hybrid DFT (HSE06) gives YMoN3 in C2/c (remark: doubtful: it includes the strain energy of another functional's geometry) a ΔH_f of -0.95 eV atom⁻¹. N12 predicts that V2CuNi in C2/m (remark: doubtful: it includes the strain energy of another functional's geometry) has a ΔH_f of 0.04 eV atom⁻¹. r²SCAN+D3(BJ)+SOC predicts that an atomically thin sheet of InSiTe3 in C2/m (1-layer-thick film) (remark: doubtful: it includes the strain energy of another functional's geometry) has a ΔH_f of -0.22 eV atom⁻¹. PET-MAD-S 1.6 (machine-learned potential) predicts that Ga7P3As2Sb2 in Cm has a ΔH_f of -0.37 eV atom⁻¹. DFT-PBEsol predicts that V8Ru in I4/mmm has a ΔH_f of -0.16 eV atom⁻¹. DFT (r2SCAN) predicts that Zn2MnNbO6 in P1 has a ΔH_f of -2.15 eV atom⁻¹. DFT-PBEsol gives cesium lead tribromide (CsPbBr3) in Cmcm a ΔH_f of -1.42 eV atom⁻¹. DFT (r2SCAN) gives ordered NiGe0.25Si0.75 in Cmc2_1 a ΔH_f of -0.41 eV atom⁻¹. optB86b-vdW gives Si2C3 in Cm (remark: doubtful: it includes the strain energy of another functional's geometry) a ΔH_f of 0.19 eV atom⁻¹. DFT (r2SCAN) gives Mg3IrCu in Cmcm a ΔH_f of -0.22 eV atom⁻¹. PET-OMat-S (machine-learned potential) gives Cd2Zn4S5Te in P3 a ΔH_f of -0.69 eV atom⁻¹. DFT (LDA) predicts that Zr5C4N in Immm (remark: doubtful: it includes the strain energy of another functional's geometry) has a ΔH_f of -1.20 eV atom⁻¹. r²SCAN+rVV10+SOC predicts that Al5P2Sb3 in I-4m2 (remark: doubtful: it includes the strain energy of another functional's geometry) has a ΔH_f of -0.36 eV atom⁻¹. DFT (LDA) gives an atomically thin sheet of BiSb3Te6 in Pm (1-layer-thick film) a ΔH_f of -0.08 eV atom⁻¹. MACE-MPA-0+D3(BJ) (machine-learned potential) gives InGa3TeSe3 in Cm a ΔH_f of -0.48 eV atom⁻¹. DFT-PBEsol predicts that CoPdNi4 in P3m1 has a ΔH_f of 0.06 eV atom⁻¹. WC predicts that Zr8N3O2 in C2/m (remark: doubtful: it includes the strain energy of another functional's geometry) has a ΔH_f of -1.91 eV atom⁻¹. hybrid DFT (HSE06) gives CaCuO2 in Cmmm (remark: doubtful: it includes the strain energy of another functional's geometry) a ΔH_f of -1.66 eV atom⁻¹. DFT (r2SCAN) gives Ti4Au4Al3Tl in P-43m a ΔH_f of -0.42 eV atom⁻¹. optPBE-vdW predicts that Ag2HgGeSe4 in I-42m (remark: doubtful: it includes the strain energy of another functional's geometry) has a ΔH_f of -0.15 eV atom⁻¹. hybrid DFT (HSE06) gives W2RuNi in I4/mmm (remark: doubtful: it includes the strain energy of another functional's geometry) a ΔH_f of 0.06 eV atom⁻¹. PET-OMAD-S (machine-learned potential) predicts that ScIrBi in F-43m has a ΔH_f of -0.59 eV atom⁻¹. DFT (r2SCAN) gives barium triselenide (BaSe3) in Cmcm a ΔH_f of -1.18 eV atom⁻¹. PBEsol+D3(BJ) predicts that an atomically thin sheet of MgSnSi2O6 in R3 (1-layer-thick film) (remark: doubtful: it includes the strain energy of another functional's geometry) has a ΔH_f of -2.35 eV atom⁻¹.